First-principles data

Formula; Symmetry; Case; Theory; Remark; Result
zinc blende GeSi; F4̄3m, no. 216; interstitial lithium, modeled as ordered, charge state q = +1; HSE06 hybrid DFT; -; on-site force constant of Li (in any direction) 3.5 eV/Å²
C; Fd3̄m, no. 227; interstitial lithium, charge state -1; HSE06 hybrid DFT; from a small supercell, whose images affect the defect strongly; "on-site force constant of Li (softest direction) 18.5 eV/Å²; on-site force constant of Li (intermediate direction) 20.6 eV/Å²; on-site force constant of Li (stiffest direction) 38.4 eV/Å²"
beta-Si₃N₄; -; lithium substitutional on silicon, charge state -3; DFT (PBEsol); its small supercell probably lowers the symmetry; "on-site force constant of Li (softest direction) 7.1 eV/Å²; on-site force constant of Li (intermediate direction) 8.3 eV/Å²; on-site force constant of Li (stiffest direction) 9.6 eV/Å²"
zinc-blende BP; F-43m; interstitial Li, charge +1; HSE06 hybrid DFT; -; on-site force constant of Li (in any direction) 10.2 eV/Å²
alpha-Al₂O₃; R3̄c, no. 167; interstitial lithium, charge state +1; DFT (PBEsol); -; "on-site force constant of Li (softest direction) 5.4 eV/Å²; on-site force constant of Li (intermediate direction) 5.4 eV/Å²; on-site force constant of Li (stiffest direction) 16.8 eV/Å²"
m-HfO₂; -; interstitial lithium, charge state +1; r2SCAN meta-GGA; -; "on-site force constant of Li (softest direction) 1.8 eV/Å²; on-site force constant of Li (intermediate direction) 7.0 eV/Å²; on-site force constant of Li (stiffest direction) 13.5 eV/Å²"
Ge; -; substitutional lithium dopant, net charge -3, off-centre Li in the optimised geometry, akin to an interstitial with an adjacent vacancy; DFT (PBEsol); "rough, as its electronic state depends on the k-points; the host's gap nearly or wholly closes in this functional; rough, as a distortion around the defect is nearly unstable; the force constants are rough; sensitive to a small gap between the defect's levels"; "on-site force constant of Li (softest direction) 2.5 eV/Å²; on-site force constant of Li (intermediate direction) 3.3 eV/Å²; on-site force constant of Li (stiffest direction) 3.4 eV/Å²"
ZnInGaO₄; R3m, no. 160; lithium substitutional on zinc, modeled as ordered, charge state q = -1; DFT (PBEsol); -; on-site force constant of Li (in any direction) 3.9 eV/Å²